HSE06 on r2SCAN geometries predicts that an O atom (neighbours Ga at 1.84 Å (which has 4 O), In at 2.17 Å (6 O), In at 2.19 Å (3 O); 2.91 Å from the defect) at an O vacancy holding one H (charge 0; as H on metal; the missing O was bonded to 2 In and 1 Zn; nearest metals In at 2.1 Å, Zn at 2.2 Å, In at 2.4 Å, Ga at 3.1 Å and Ga at 3.8 Å) in amorphous InGaZnO4 of low density (4.75 g/cm³) (remark: not checked against measurements; a learned potential made the glass; it may ionize in a larger cell; this form is never the stable one in HSE06) has a ¹⁷O a_iso of -126 MHz, a ¹⁷O hyperfine coupling A_xx (smallest-magnitude principal value) of -118 MHz, an intermediate-magnitude principal value of the ¹⁷O hyperfine tensor of -118 MHz and a principal value of A(¹⁷O) with the largest magnitude of -142 MHz. LAK on r2SCAN geometries predicts that an O atom (neighbours In at 2.05 Å (which has 5 O), In at 2.07 Å (3 O), In at 2.19 Å (5 O); 2.92 Å from the defect) at an O vacancy with one H 3.3 Å away (charge 0; as H on metal; the missing O was bonded to 1 In, 1 Ga and 1 Zn; the metals nearest to the vacant site are In at 1.7 Å, Zn at 2.1 Å, In at 2.2 Å, Ga at 3.4 Å and In at 3.5 Å) in amorphous In-Ga-Zn oxide (In:Ga:Zn = 2:1:2) (remark: not checked against measurements; a learned potential made the glass; this form is never the stable one in HSE06) has a ¹⁷O a_iso of -34.4 MHz, a ¹⁷O hyperfine coupling A_xx (smallest-magnitude principal value) of -19.7 MHz, an intermediate-magnitude principal value of the ¹⁷O hyperfine tensor of -20.1 MHz and a principal value of A(¹⁷O) with the largest magnitude of -63.4 MHz. LAK on r2SCAN geometries predicts that an O atom (neighbours Ga at 1.89 Å (which has 3 O), Ga at 1.90 Å (5 O), Ga at 1.93 Å (5 O); 2.57 Å from the defect) at an O vacancy with one H 2.1 Å away (charge 0; as H on metal; the missing O was bonded to 3 Ga; the metals nearest to the vacant site are Ga at 1.7 Å, Ga at 2.2 Å, Ga at 2.4 Å, Ga at 3.2 Å and Ga at 3.4 Å) in amorphous In-Ga oxide (In:Ga = 1:5) (remark: not checked against measurements; a learned potential made the glass; this form is never the stable one in HSE06) has a ¹⁷O a_iso of -65.4 MHz, a ¹⁷O hyperfine coupling A_xx (smallest-magnitude principal value) of -52.2 MHz, an intermediate-magnitude principal value of the ¹⁷O hyperfine tensor of -52.9 MHz and a principal value of A(¹⁷O) with the largest magnitude of -91.1 MHz. HSE06 on r2SCAN geometries gives an O atom (neighbours Ga at 1.81 Å (which has 4 O), Zn at 1.88 Å (4 O), Ga at 1.88 Å (3 O); 2.51 Å from the defect) at an O vacancy with one H 3.0 Å away (charge 0; as H on metal; the missing O was bonded to 2 Ga and 2 Zn; the metals nearest to the vacant site are Ga at 1.9 Å, Zn at 2.1 Å, Ga at 2.1 Å, Zn at 3.2 Å and Ga at 3.2 Å) in amorphous Ga-Zn mixed oxide with a molar Ga-to-Zn ratio of 2:1 (remark: not checked against measurements; a learned potential made the glass; this form is never the stable one in HSE06) a ¹⁷O a_iso of -21.4 MHz, a ¹⁷O hyperfine coupling A_xx (smallest-magnitude principal value) of -14.2 MHz, an intermediate-magnitude principal value of the ¹⁷O hyperfine tensor of -14.6 MHz and a principal value of A(¹⁷O) with the largest magnitude of -35.4 MHz.